DFT results

We ran classical Monte Carlo in a field (on HSE06's couplings and r2SCAN+U's moments) on aluminum vanadium oxide (AlVO3) [#161] and found that its peak isothermal entropy change per unit volume in a 5 T field is 66 mJ/(cm³ K) and its maximum magnetocaloric entropy change per unit mass at 5 T is 14.7 J/(kg K).
When gallium vanadium oxide (GaVO3) [#161] is calculated with classical Monte Carlo in a field (on HSE06's couplings and r2SCAN+U's moments), the peak isothermal entropy change per unit volume in a 5 T field is 78 mJ/(cm³ K) and the maximum magnetocaloric entropy change per unit mass at 5 T is 14.0 J/(kg K).